Ti₃Sr₃O₈ (space group Pmmm); r²SCAN; density 4.95 g/cc; decomposition energy (negative if stable) 16 meV atom⁻¹; energy of cohesion 6.31 eV/atom; total DOS at the Fermi energy 0.24 per eV per atom
SrBiScHfO6 (space group Pc); r²SCAN; density 7.52 g/cc; decomposition energy (negative if stable) 34 meV atom⁻¹; energy of cohesion 6.23 eV/atom
Pt₃Ba₆K₂ (space group P3̄m1); r2SCAN+rVV10; density 4.55 g/cc; decomposition energy (negative if stable) 5 meV atom⁻¹; energy of cohesion 3.59 eV/atom; total DOS at the Fermi energy 0.58 per eV per atom
ordered Hf₀.₂Ti₀.₈N (space group I4/m); r²SCAN; density 7.33 g/cc; decomposition energy (negative if stable) 25 meV atom⁻¹; energy of cohesion 6.82 eV/atom; total DOS at the Fermi energy 0.43 per eV per atom